DFT results

* KMg4As3 (potassium magnesium arsenide) (space group R-3m, no. 166), gap: HSE06, wavelength: 589, thickness: 500: PBE with independent particles and HSE06's gap, at 589 nm RI at 589 nm 3.14, birefringence at 589 nm 0.078
* PdInGaTe4 (palladium indium gallium telluride) (space group I-4, no. 82), gap: own, wavelength: 589, thickness: 500: r2SCAN+rVV10 with independent particles and r2SCAN+rVV10's gap, at 589 nm RI at 589 nm 4.50, birefringence at 589 nm 0.029
* AlBO3 (space group R-3c, no. 167): r2SCAN with independent particles and HSE06's gap, at 589 nm RI at 589 nm 1.95
* cotunnite-type ThO2: r2SCAN with independent particles and HSE06's gap, at 589 nm RI at 589 nm 2.18 [experiment: ThO2 (Fm-3m): refractive index = 2.135 (single crystal, at 435.8 nm, immersion)]
* MgNiO3 (magnesium nickel oxide) (space group R-3, no. 148), gap: HSE06, wavelength: 589, thickness: 500: r2SCAN with independent particles and HSE06's gap, at 589 nm (remark: on HSE06's gap) RI at 589 nm 2.81, birefringence at 589 nm 0.215